Within r2SCAN meta-GGA, BaCuSi2O6 (space group I4/mmm) is found to have a highest mode slope of 4.9 cm-1/GPa, a highest mode Gruneisen parameter of 0.33, a least Gruneisen parameter of modes from 50 cm-1 of -0.9 and a bulk modulus of 74 GPa.
ruthenium monophosphide (RuP) (space group Pnma, no. 62) was studied in r2SCAN meta-GGA, where its highest mode slope equals 1.2 cm-1/GPa, its highest mode Gruneisen parameter equals 0.53 and its bulk modulus equals 204 GPa.